Calculated properties

## γ-H4NBr, +1.5% [100] uniaxial strain, lateral dimensions fixed
PBEsol+D3 results
lowest optical phonon frequency at Γ (imaginary shown as negative): 77.09 cm⁻¹

## tetragonal NiMoHfSi2 in No. 119
rVV10 results
mean density of states in a window of roughly ±0.2 eV centred on E_F: 0.741 states/eV per atom

## Gd2Si2O7 in C2/m, +1.5% biaxial strain in the (100) plane
PBEsol results
unit cell dimension a: 6.875 Å
unit-cell edge length b: 9.221 Å
lattice parameter c: 4.821 Å
mass density: 5.369 g/cc
mean nearest-neighbor separation: 1.759 Å
minimum distance from O to its nearest neighbors: 1.637 Å
experimental value: unstrained Gd2Si2O7 (type E (orthorhombic), Pna21): density = 5.38 g/cm³ (powder, 293 K, pycnometer)

## TaWRe2P4 in Fmm2
PBEsol results
mean density of states in a window of roughly ±0.2 eV centred on E_F: 0.506 states/eV per atom
polycrystalline shear modulus in the Voigt-Reuss-Hill approximation: 96.37 GPa
Hill-averaged Young's modulus: 256.2 GPa
ν_VRH: 0.329
longitudinal wave velocity of the polycrystalline aggregate: 5.490 km/s
transverse sound velocity v_t of the polycrystalline aggregate: 2.771 km/s

## tetragonal Sc2P in No. 129
PBEsol results
remark: without LO-TO splitting
ω_max(Γ): 324 cm⁻¹

## tetragonal AlZn2SrGe in No. 107
PBEsol results
elastic modulus C33: 124.5 GPa
elastic modulus C44: 50.51 GPa
ħω_p (directional average): 4.548 eV
Drude plasma frequency for light polarized in the basal plane: 5.094 eV
Drude plasma energy ħω_p along the c axis: 3.186 eV
ρ × λ (directional average): 20.66 10⁻¹⁶ Ω m²

## hexagonal Al3NP2 in No. 186
PBEsol results
elastic modulus C44: 39.54 GPa
ν_VRH: 0.304
empirically estimated Vickers hardness: 6.997 GPa
longitudinal wave velocity of the polycrystalline aggregate: 7.975 km/s
transverse sound velocity v_t of the polycrystalline aggregate: 4.234 km/s
elastic-constant Debye temperature T_D: 550.0 K

## tetragonal CdCu2Cl4 in No. 111
PBEsol results
elastic modulus C13: 20.72 GPa
elastic modulus C33: 31.04 GPa
elastic modulus C44: 9.79 GPa
ν_VRH: 0.358
longitudinal wave velocity of the polycrystalline aggregate: 2.926 km/s
transverse sound velocity v_t of the polycrystalline aggregate: 1.378 km/s

## W in Pm-3n
HSE06 results
mean density of states in a window of roughly ±0.2 eV centred on E_F: 0.261 states/eV per atom

## rhombohedral In2NAs in No. 160
HSE06 results
calculated E_g: 0.00 eV

## orthorhombic indium niobate in No. 63
PET-OMat-S+D3(BJ) (machine-learned potential) results
Tr(κ_L)/3 at 300 K: 9.312 W m⁻¹ K⁻¹
average lattice thermal conductivity of the isotopically pure crystal at 300 K: 9.320 W m⁻¹ K⁻¹

## monoclinic PtZrS4 in No. 8
HSE06+D3(BJ) results
mean atomic volume: 18.9 A^3/atom

## anhydrous copper nitroprusside (CuFeC5N6O), under biaxial strain of +1.2% in the (001) plane
WC results
magnetic moment per atom: 0.07 μB per atom

## tetragonal GaMnGe in No. 129, +1.5% shear, axes [110] and [001]
r²SCAN results
mean density of states in a window of roughly ±0.2 eV centred on E_F: 0.507 states/eV per atom
spin polarization ratio near the Fermi energy: -24.04 %
largest atomic spin magnetic moment: 3.314 μB
energy difference ΔE with respect to the unstrained lattice: 0.697 meV per atom
shear stress: 0.941 GPa
experimental value: unstrained GaMnGe (Cu2Sb type, P4/nmm): ordered moment = 1.66 μB (for Mn, M(I) site)

## NaAlSe2 in P-3m1
PBEsol results
elastic-constant Debye temperature T_D: 327.5 K

## hexagonal Mg5Au in No. 189
MS-B86bl results
ΔH_f: -0.24 eV/atom

## tetragonal Au2YGe2 in No. 139, at 3 GPa
r²SCAN results
mean atomic volume: 19.2 A^3/atom

## rhombohedral MoNbVP3 in No. 146, under biaxial strain of +1.6% in the (0001) plane
HSE06 results
remark: without LO-TO splitting
ω_max(Γ): 423 cm⁻¹

## tetragonal La2YMgO in No. 123
MACE-MPA-0 (machine-learned potential) results
elastic modulus C44: 42.00 GPa
ν_VRH: 0.259
longitudinal wave velocity of the polycrystalline aggregate: 4.244 km/s
transverse sound velocity v_t of the polycrystalline aggregate: 2.420 km/s
elastic-constant Debye temperature T_D: 271.9 K

## tetragonal MgCs2Cl4 in No. 139
BLYP+D3(BJ) results
static k value: 6.6

## rhombohedral Pd3Mg2As in No. 166
PBEsol results
elastic modulus C33: 227.2 GPa
elastic modulus C44: 38.06 GPa
ν_VRH: 0.339
longitudinal wave velocity of the polycrystalline aggregate: 4.957 km/s
transverse sound velocity v_t of the polycrystalline aggregate: 2.445 km/s
elastic-constant Debye temperature T_D: 321.7 K

## tetragonal PtCoSi4 in No. 123, at 12 GPa
WC results
mean density of states in a window of roughly ±0.2 eV centred on E_F: 0.204 states/eV per atom

## thortveitite-type scandium disilicate
DD-r2SCANH results
calculated minimum vertical band gap: 8.279 eV

## L12 trititanium aluminide in No. 221
LDA results
remark: doubtful
average electron speed at the Fermi level: 1.899 10⁵ m/s

## rhombohedral Ir3CoSb4Te4 in No. 146, under biaxial strain of +2.4% in the (0001) plane
PET-OMat-S (machine-learned potential) results
mean atomic volume: 22.9 A^3/atom

## tetragonal InAgAuPd in No. 119, under biaxial strain of -1.2% in the (100) plane
r2SCAN+SOC results
mean atomic volume: 17.2 A^3/atom

## orthorhombic ZrHf2N in No. 65, under uniaxial strain of +2.4% in the [010] direction
PBEsol results
lowest optical phonon frequency at Γ (imaginary shown as negative): 117.2 cm⁻¹

## trigonal Ga7InSe6S2 in No. 156
rVV10 results
lowest optical phonon frequency at Γ (imaginary shown as negative): 12.87 cm⁻¹

## WPt2Cu in P4/mmm, +1.5% biaxial strain in the (100) plane
HISS+SOC results
calculated E_g: 0.00 eV

## orthorhombic HgPbSTe in No. 25
r2SCAN+SOC results
mean atomic volume: 35.3 A^3/atom

## Ag2Al7 in P-31m
MS-B86bl results
mean atomic volume: 16.5 A^3/atom

## trigonal Ta4CP2N in No. 164, in the V4CP2N lattice
WC results
mean density of states in a window of roughly ±0.2 eV centred on E_F: 0.391 states/eV per atom